Calculated properties

With PBEsol, we obtain for Pd7NiFe (space group Fmm2) a mixing enthalpy with respect to Fmmm Fe2Pd7 and Fmmm Ni2Pd7 of -23.74 meV/atom, a ν (Hill average) of 0.336, a polycrystalline P-wave velocity of 5.144 km s⁻¹, a transverse elastic wave velocity in the polycrystal of 2.555 km s⁻¹ and a θ_D from elastic constants of 355.4 K.